Calculations on B trapped at a vacancy of Si in Ni2Si (Pnma) (B next to 9 Ni) with r2SCAN yield a net Bader charge of boron of -0.16 e and a B Bader volume of 8.1 Å3.
Calculations on originally adsorbate-free amorphous Al2O3 following an uptake of 9.9 HBr per nm² (1.11 nm² cell) with r2SCAN+rVV10 (remark: a rebuilt layer, which a real surface needn't reach; from a provisional projection; one patch of a glass that a learned potential made) yield a mean ICOHP in the unmodified structure for the back bonds to O that remain intact when surface Al binds 3 added Br and is lifted of -7.52 eV and an average ICOHP(Al–O) after modification over the back bonds that remain intact for a lifted surface Al bound to 3 added Br of -4.89 eV.
With r2SCAN molecular dynamics, we obtain for the recoil ejection of HfCl from the surface of rearranged form of bare monoclinic HfO2(001), then modified (added HCl: 0.9 per nm²) (kick along the outward normal to the group HfCl as a whole with ligands that it shared with its neighbours, which has 5 Hf-O and 1 Cl-Hf bonds to the surface and whose Hf lies 1.97 Å below the highest atom, 1.06 nm² cell at 0 K, one trajectory after a recoil of 18.75 eV) a ΔPE at 112.3 fs of 10.26 eV, a ΔPE at 137.8 fs of 11.31 eV, a ΔPE at 166.3 fs of 11.96 eV, a ΔPE at 200.8 fs of 12.75 eV and a ΔPE at 239.8 fs of 13.64 eV.
With PBEsol (partly with r2SCAN force constants) + T-matrix and Boltzmann transport, we obtain for Ca on In's site in bixbyite In2O3 (Ia-3) (C2-symmetric In site, charge +1, no free-carrier scattering, 1e20 defects/cm³) (remark: the same calculation in r2SCAN missed its lab check on dopants that give free carriers; the defect's scattering is probably a little low) a κ_lat(200 K) of 16.5 W m-1 K-1, a κ_lat(400 K) of 8.08 W m-1 K-1 and a κ_lat(600 K) of 5.59 W m-1 K-1.
Calculations on perovskite CaTiO3 with 2 Na for Ca and 2 Ta for Ti in 8 formula units (one quasi-random cell, stress-free, space group P1, pseudocubic axes a ≤ b ≤ c, single domain at 0 K and fixed strain) with LDA (remark: the same calculation in r2SCAN+rVV10 missed its lab check; the perovskite cell's tilts and polarity may come from its cation order; the cell is polar, so this may be a frozen ferroelectric's response; r2SCAN+rVV10 overestimates undoped CaTiO3's permittivity) yield a mean zero-frequency dielectric permittivity ε(0) of 111, a static dielectric constant along a of 120, a static dielectric constant along b of 152 and a total (ionic + electronic) dielectric constant in the c direction of 60.6.
Calculations on a Si atom (in Cl4Si2; bonded to Cl and Si, and to 3 N of the surface) of reacted Si2Cl6 (split into Cl4Si2 (on N and Si) and 2 × Cl (on Si)) on bare β-Si3N4(0001) (coverage 0.67 per nm²) with HSE06 ΔSCF on r2SCAN+rVV10 geometries (remark: its lab check passed, but had no case like this; the surface is metastable, as it has a lower form; other products may be lower) yield an E_B(Si 2p3/2) (adsorbate-free surface E_vac = 0, calibrated to one experimental line) of 108.56 eV and an E_B(Si 2p3/2) − E_B(substrate Si 2p3/2) of 1.74 eV.
Calculations on the gas-phase dissociative ionization e⁻ + TeCl(NMe2) → TeCl + NMe2⁺ (rearranged) + 2 e⁻ with CCSD(T)//ωB97X-D3(BJ) (remark: not checked against measurements) yield a thermochemical onset at 0 K of 7.77 eV.
Calculations on gaseous NbF5(PMe3) (name: pentafluoro(trimethylphosphine)niobium) with binary-encounter-Bethe (BEB) theory on Hartree-Fock orbitals with an ωB97M-V threshold (remark: not checked against measurements) yield a maximum total EI cross section of 18.3 Å² and an electron energy at the peak of the ionisation cross section of 96 eV.
With r2SCAN on r2SCAN+rVV10 geometries, we obtain for a Cl atom (in Cl3Ti; bonded to Ti) of the adsorbed product of the step O-H* + TiCl4 → O-TiCl3* + HCl on hydroxylated monoclinic ZrO2(-111) surface (4.5 bridging OH/nm²) (coverage 0.75 per nm²) (remark: the product may have lower forms) a net Bader charge of the chlorine atom in the ground state of -0.59 e, a net Bader charge of the core-ionized chlorine atom, core-hole charge included of 0.09 e and a Bader electron gain ΔN of the adsorbate in response to core ionization (overestimates the transferred charge) of 0.29.
Calculations on the aqueous cleavage of the Hf-O bond of Hf(OH)3-OY(OH)2(H2O) (a cluster model of doped or mixed HfO2) by OH⁻ (3 further explicit waters, etchant at 1 mol/L, hydrolysis) with ωB97M-V/SMD//B3LYP-D4 (remark: this method missed its lab check; the metal has fewer neighbors than in many solids, so may react far more easily than its film; the metal may hold too few waters; ωB97M-V's barriers on metals are below measured ones; forms with a further bridge, which can be much lower, were left out) yield an in vacuo electronic energy contribution to the free energy of activation at 25 °C of 36.7 kJ mol⁻¹, a continuum solvation correction ΔΔG_solv to the free-energy barrier at 25 °C of 26.3 kJ mol⁻¹, a ZPE part of the Gibbs barrier (25 °C) of 0.4 kJ mol⁻¹, a thermal enthalpy component of the free energy barrier at 25 °C of -2.0 kJ mol⁻¹ and a −TΔ‡S (25 °C) of 3.0 kJ mol⁻¹.
Calculations on the band of the antisymmetric N-C stretch of CH3 bonded to N (mixed with the rock of CH3 bonded to N; one mode per cell) at the reacting site before the step O-Hf(C5H5)(NMe2)(OH)* + H2O → O-Hf(C5H5)(OH)2* + HNMe2 (earlier: HfCp(NMe2)3 binds at O-H and loses NMe2 as HNMe2, then H2O replaces the grafted group's NMe2 with OH, releasing HNMe2) on (101) surface of α-cristobalite SiO2 with 4.9 Q³ silanols/nm² (1.6 nm² cell) with rev-vdW-DF2 (remark: not checked against measurements) yield an infrared intensity per cell for polarization perpendicular to the surface of 0.5 km/mol.
Calculations on the complex formed by a Mg dopant on a Si site and a P dopant on a Si site (Mg_{Si}–P_{Si}) in 4H-CSi (4H polytype, charge +1, spin 1, on the quasi-cubic site of Si and the quasi-cubic site of Si, about C1 symmetry, nucleus: C with 4 Si at 1.88 to 1.90 Å, 2.88 Å from the atom with the most spin) with PBEsol on HSE06 geometries yield an A_iso(¹³C) of 4.05 MHz, an anisotropic ¹³C HFC A_aniso (A∥ = A_iso + 2A_aniso) of 4.05 MHz and a N↑ − N↓ in the atom's Voronoi cell of 0.078 electrons.
Calculations on an interstitial C defect in the near-interface region of a SiO2/4H-SiC(11-20) stack (4.6 Å into the amorphous SiO2 from interface 2, bonded to 1 O + 1 Si at charge +2, bonded to 1 O + 2 Si at charge -2) with TASK (remark: one site in one model; shallow levels aren't counted; includes a wider rearrangement of the stack; its rebonding leaves an atom further out short of a bond) yield a thermodynamically stable charge state with E_F at the 4H-SiC valence band maximum of 2 e and a stable charge q for a Fermi energy at the 4H-SiC conduction-band edge of 0.00 e.
Calculations on Bi_Ta in a-Ta40W35Si25 (mean over sites) with r2SCAN (remark: a learned potential made the glass) yield a Bi Bader charge of -0.31 e, a Bader volume of Bi of 21.1 Å3, a magnetic moment per Bi atom of 0 μ_B and a nearest-neighbor distance of Bi of 2.74 Å.
With r2SCAN, we obtain for the Mn_Al–O_Ni pair with O off-center in cubic AlNi (Pm-3m, #221) (CsCl type structure, 108-site supercell) a Mn–O separation in the most stable configuration found of 2.11 Å.
Calculations on an O atom (bonded to 3 In at 2.08 to 2.13 Å) in amorphous In-Zn-O with In:Zn = 1:1 (defect-free, quenched sample 6) with HSE06 on r2SCAN geometries (remark: such values missed their lab check; a learned potential made the glass) yield a ¹⁷O QCC (C_Q) of 5.55 MHz.
Calculations on the etch step *RuF3 + *F → RuF4(g) (the Ru is an adatom, and takes F from the terrace) on RuAl(110) bearing 9.0 F per nm² on the terrace (1.00 nm² cell) with RPBE//r2SCAN+rVV10 (remark: not checked against measurements; includes a rearrangement of the surface; its electronic state is in doubt; other bonds change too; r2SCAN+rVV10's magnetism here may be an artefact; the saddle may be that of another motion) yield a reverse barrier from the adsorbed products of 0.17 eV.
With r2SCAN+rVV10, we obtain for the clean Ir(100) surface after uptake of 3.4 S atoms/nm² (1.18 nm² cell) (remark: from a provisional projection) a mean ICOHP per S–Ir bond, added S with 4 Ir neighbours of -2.72 eV and a mean S-Ir bond order (ICOBI) for added S bonded to 4 Ir of 0.42.
Calculations on the gas-phase oxidative addition of HF to W(CO)5 to form WHF(CO)5 with ωB97M-V//ωB97X-D3(BJ) (remark: this method missed its lab check on activation energies) yield a ΔH‡ (298 K, singlet path, vs. separated reactants) of 51.1 kJ mol⁻¹.
Calculations on a Sr dopant on an In site (Sr_{In}) in hexagonal InN with HSE06 (remark: this method missed its lab check) yield a most positive stable charge state of 0.00 e and a minimum stable charge q_min of -1 e.
With r2SCAN+rVV10, we obtain for the reaction W-O + H2O → W-OH + H-O of one molecule with one W-O bond in WO3 (amorphous) (at one 1.76 Å bond picked for a low transition state, with the attacked W bonded to 5 O, and the leaving O to 2 W at an angle of 126° to the bond, in the product) (remark: a learned potential made the glass; other bonds change too; its cells are open ones, with large voids) a W–O distance for the scissile bond (attacked to departing atom) of 2.28 Å, an internuclear distance r between the attacked tungsten and the oxygen of the attacking molecule of 1.88 Å, a distance between the O of the molecule and the transferred H of 2.31 Å and a distance between the leaving O and the transferred H of 0.97 Å.
With r2SCAN, we obtain for an O atom (bonded to 2 In and 2 Ga; 3.87 Å from the defect) at interstitial H (charge +1; as a hydroxyl; nearest metals Ga at 2.4 Å, Ga at 2.4 Å, In at 2.8 Å, In at 2.9 Å and Ga at 3.0 Å) in amorphous In-Ga-O with In:Ga = 1:1 (remark: not checked against measurements; a learned potential made the glass; includes a lasting rearrangement of the glass; without the cell's charged background, about 0.2 eV higher per unit of positive charge; with the core hole its sign may differ) an initial-state O 1s core-level binding energy shift relative to the O average in the defect-free film of 0.51 eV and an O 1s binding energy shift in the initial-state approximation, relative to the same atom without the defect of 0.01 eV.
With LAK on r2SCAN geometries, we obtain for an In atom (bonded to 6 O; 3.57 Å from the defect) at interstitial H (charge -1; as H on metal; nearest metals Zn at 1.7 Å, In at 1.9 Å, In at 2.3 Å, In at 3.1 Å and In at 3.4 Å) in amorphous In-Zn oxide (In:Zn = 5:1) (remark: such values missed their lab check, which had only other elements; a learned potential made the glass; usually not the lowest form at this charge) a ¹¹⁵In NMR quadrupolar coupling parameter C_Q of 168 MHz.
Calculations on the gas-phase formation of RhF5I and SiH2FI from RhF6 and SiH2I2 via ligand exchange with ωB97X-D3(BJ) yield a Si-F distance (new bond, second product) of 1.60 Å, a Si–F Mayer bond order in the second product (new bond) of 1.11 and a Hirshfeld charge of the silicon atom in the second product of 0.39 e.
With HSE06, we obtain for Se occupying a lattice site of Si with additional H near the interface between a film of SiO2 and its Si(001) substrate (3.7 Å into the Si from interface 1) (remark: one site in one model; not checked against measurements) a binding energy ΔE_b at E_F − E_V(Si) = 0 (reference: H interstitial 7.1 Å into the Si, positive for a bound state) of 0.92 eV, an energy released on capture of an interstitial H atom from 7.1 Å inside the Si with the Fermi level midway between the VBM and CBM of Si of 1.83 eV and an E_bind w.r.t. interstitial H lying 7.1 Å into the Si (ε_F = E_CBM of Si, positive if exothermic) of 1.54 eV.
With rev-vdW-DF2, we obtain for Cl loss from SiH2Cl2* to give SiH2Cl* and Cl* on the Si-terminated (10-12) facet of TaSi2 already carrying 7.9 Br adatoms per nm² (1.53 nm² cell) (remark: this method missed its lab check on clean surfaces' barriers; the surface itself rearranges; an adsorbed state may be short-lived; it may split as it lands; the layer has a lower arrangement that the search missed; the layer rearranges into a higher form than its reference, and a lower one may exist; may include a further rebuilding of the surface; only an estimate, as no saddle converged) a reaction barrier measured from the adsorbed reactant of 2.30 eV.
Calculations on the etch step *Ga + *NH + HF(g) + HF(g) → *Ga-F + *NH-H + HF(g) (HF splitting its H-F bond over Ga and NH, with a second HF as the proton's relay) on GaN(10-10) surface with one terminal Ga-F bond per top-layer Ga and one terminal N-H bond per top-layer N (0.99 nm² cell) with r2SCAN+rVV10 (remark: the saddle covers only a later part of the step) yield a Ga-F distance at the transition state (a bond that the reaction forms) of 1.95 Å, a F-H distance at the transition state (a bond that the reaction forms) of 1.16 Å, a N-H distance at the transition state (a bond that the reaction forms) of 1.24 Å, a transition-state F-H bond length, shorter of the two bonds broken of 1.13 Å, a F-H distance at the TS (longer of the two bonds cleaved) of 1.22 Å and a lower limit on the imaginary-mode frequency ν_i at the saddle point of 775 cm⁻¹.
With r2SCAN ΔSCF on HSE06 geometries, we obtain for an O atom (bonded to 3 Al at 1.77 to 1.81 Å; 4.1 Å from the defect's centre; 4.4 Å into the amorphous Al2O3 from the interface at the C face (000-1) of 4H-SiC) at an O vacancy (charge +2; 2.1 Å into the amorphous Al2O3 from the interface at the C face (000-1) of 4H-SiC) in a stack of Al2O3 on a 4H-SiC(0001) substrate (remark: atoms' shifts narrowly missed their lab check; one small model of the interface; includes a wider rearrangement of the stack) a change in the same atom's O 1s binding energy on introducing the defect of 1.89 eV.
With DD-r2SCAN, we obtain for Au on Si's site next to C on Si's site in diamond cubic Si (Fd-3m) (in its lowest form at each charge) a P_min (q = 0), lowest principal value of the elastic dipole tensor P_ij (P > 0 for expansion) of -22.7 eV, a median of the three elastic dipole tensor eigenvalues for the defect with charge 0 (positive when the crystal tends to expand) of -15.1 eV and a largest principal value of the elastic dipole tensor in charge state 0 (positive for lattice expansion) of -2.6 eV.
Calculations on the etch step (*Ge)3GeBr + H2O(g) → (*Ge)2GeBr(OH) + *GeH (H2O breaking the Ge-Ge back bond) on Ge(111), with one H on each top Ge atom (1.25 nm² cell) with r2SCAN+rVV10 (remark: not checked against measurements) yield a reactant adsorption energy before reaction (negative means binding) of -0.21 eV and a product energy with respect to the separated reactants of 0.84 eV.
With ωB97M-V/SMD//B3LYP-D4, we obtain for the Si(OSiH3)(SiH3)2-H cluster (model of silicon's native oxide) with its Si-H bond oxidized by H2O2 and HCl in aqueous solution (3 further explicit waters, etchant at 1 mol/L, its parts already together, multistep oxidation) (remark: this method missed its lab check) a relative Gibbs energy of the pre-reactive complex (25 °C, separated reactants as zero) of 31.0 kJ mol⁻¹, a Gibbs free energy of the intermediate (adduct) relative to the separated reactants at 25 °C of 104.6 kJ mol⁻¹, a free energy of the second transition state (H–O bond forming, Si–H and O–O bonds breaking, hydrogen transfer) with respect to the isolated reactants at 25 °C of 118.5 kJ mol⁻¹ and a product-complex free energy at 25 °C, referenced to the free reactants of -424.7 kJ mol⁻¹.
Calculations on a B dopant on an As site (B_{As}) in cubic ordered AlSb0.125As0.875 (F-43m, #216) (an ordered alloy, on the 4b site with 4 Al neighbours at a mean 2.48 Å) with r2SCAN (remark: this charge state isn't settled) yield a Bader charge of the B atom in charge state 0 of -2.02 e.